Within LDA, BiKTe2 [R-3m] (remark: doubtful: it includes the strain energy of another functional's geometry) is found to have a formation energy per atom of -0.6 eV per atom.
Al3NiCuPt3 [I4mm] was studied in PBEsol, where its formation energy per atom equals -0.5 eV per atom.
Experiment gives HgO (P3221) a formation enthalpy of -21.4 kcal/mol (hexagonal, 298 K). HgO (mercuric oxide) [P3_221] was studied in LDA (remark: doubtful: it includes the strain energy of another functional's geometry), where its formation energy per atom equals -0.5 eV per atom.
Within PBEsol, RuCaB [P4/nmm] is found to have a formation energy per atom of -0.3 eV per atom.
RhSr6Sb2 [P-62m] was studied in r2SCAN+SOC (remark: doubtful: it includes the strain energy of another functional's geometry), where its formation energy per atom equals -0.7 eV per atom.
Within r2SCAN+rVV10, SnNiSb [R-3m] (remark: doubtful: it includes the strain energy of another functional's geometry) is found to have a formation energy per atom of -0.1 eV per atom.
LaAg4 [Cmcm] was studied in HSE06 (remark: doubtful: it includes the strain energy of another functional's geometry), where its formation energy per atom equals -0.1 eV per atom.
Ru3FeBe4Si4 [Imm2] was studied in SevenNet-0 (machine-learned potential), where its formation energy per atom equals -0.5 eV per atom.
Within mBEEF, Ti2ZrSc6Mg6 [Fmmm] (remark: doubtful: it includes the strain energy of another functional's geometry) is found to have a formation energy per atom of 0.0 eV per atom.
AlFeMnMoV [R3m] was studied in HSE06 (remark: doubtful: it includes the strain energy of another functional's geometry), where its formation energy per atom equals 0.4 eV per atom.
Y5CuIn4 [P4/mmm] was studied in PET-OMat-S (machine-learned potential), where its formation energy per atom equals -0.5 eV per atom.
Mo3Nb2 [P4/mmm] was studied in PBEsol, where its formation energy per atom equals -0.1 eV per atom.